OH-terminated amorphous SiO2 (4.1 OH nm⁻²), band of the rock of CH3 bonded to Si (mixed with the antisymmetric Si-C stretch of CH3 bonded to Si; the 3rd highest in wavenumber of 3 such; one mode per cell) at the reacting site before the step O-H* + O-SiMe2(NMe2)* → (O)2SiMe2* + HNMe2 (earlier: SiMe2(NMe2)2 binds at O-H and loses NMe2 as HNMe2), 1.5 nm² cell by rev-vdW-DF2 (remark: such values missed their lab check in r2SCAN+rVV10; one small patch, and a learned potential made the glass) -> band position (harmonic approximation) 674 1/cm